{"formula": "C_Si–F complex near the interface between SiO₂ and the polar faces of 4H-SiC", "case": "5.8 Å into the 4H-SiC from interface 1, the Si face, (0001), of 4H-SiC against SiO2", "xc": "HSE06", "remark": "one site in one model; this method missed its lab check", "defect level (+1/-1) above EV of 4H-SiC [eV]": 1.75}